First-principles data

[HSE] Fe2Co3Ni2 (space group C2/m): N(E) within ~0.2 eV of E_F = 0.306 states/eV per atom, spin polarization around the Fermi energy = -34.39 %, largest atomic spin magnetic moment = 3.243 μB
[GGA-PBEsol] C40 VSi₂ (space group P6₄22, hexagonal): N(E) within ~0.2 eV of E_F = 0.589 states/eV per atom
[HSE] Sr₂Pd₄As₃ (space group I4̄m2, tetragonal), (100) facet, 8.5 Å thin film (remark: doubtful): N(E) within ~0.2 eV of E_F = 0.368 states/eV per atom
[GGA-PBEsol] IrCo₂Ga (space group F4̄3m, cubic), (110) facet, 8.2 Å thin film: N(E) within ~0.2 eV of E_F = 1.311 states/eV per atom, spin polarization around the Fermi energy = -65.05 %, largest atomic spin magnetic moment = 1.866 μB
[r2SCAN+rVV10] ZrCoSi (space group Pnma, orthorhombic), (100) facet, 16.0 Å thin film: N(E) within ~0.2 eV of E_F = 0.683 states/eV per atom
[r2SCAN+D3(BJ)-ATM] In₄HgTe₃ (space group P2/c, monoclinic), (010) facet, 8.7 Å thin film: N(E) within ~0.2 eV of E_F = 0.333 states/eV per atom
[optB88-vdW] SrMg2Rh2 (space group P4/mbm), (100) surface, 11.6 Å film: N(E) within ~0.2 eV of E_F = 0.589 states/eV per atom
[WC] ScZrSi (space group P4/nmm, tetragonal), (100) facet, 16.0 Å thin film: N(E) within ~0.2 eV of E_F = 0.930 states/eV per atom
[optB86b-vdW] CeCuOS (space group P4/nmm, tetragonal): N(E) within ~0.2 eV of E_F = 1.454 states/eV per atom, spin polarization around the Fermi energy = 95.76 %, largest atomic spin magnetic moment = 0.873 μB
[HSE] B2 DyCd: N(E) within ~0.2 eV of E_F = 3.406 states/eV per atom, spin polarization around the Fermi energy = -77.74 %, largest atomic spin magnetic moment = 4.915 μB
[HSE] Y₂Sc₂Ge₂N (space group I4/mmm, tetragonal), (100) facet, 4.3 Å thin film: N(E) within ~0.2 eV of E_F = 0.863 states/eV per atom
[DFT-LDA] Y2Hf2N3 (space group C2/m), (001) surface, 16.4 Å film: N(E) within ~0.2 eV of E_F = 0.478 states/eV per atom
[MS0] Ta₂RuPt (space group I4/mmm, tetragonal): N(E) within ~0.2 eV of E_F = 0.645 states/eV per atom, average v_F = 5.841 10⁵ m/s
[r²SCAN] Sc₄Ga₂O (space group I4/mmm, tetragonal), (100) facet, 10.4 Å thin film: N(E) within ~0.2 eV of E_F = 0.700 states/eV per atom
[r2SCAN+D3(BJ)] TaRuRhGe (space group I-4m2), (100) surface, 6.0 Å film: N(E) within ~0.2 eV of E_F = 0.778 states/eV per atom
[r²SCAN] MgIn₂ (space group C2/c, monoclinic), (001) facet, 6.9 Å thin film (remark: doubtful): N(E) within ~0.2 eV of E_F = 0.625 states/eV per atom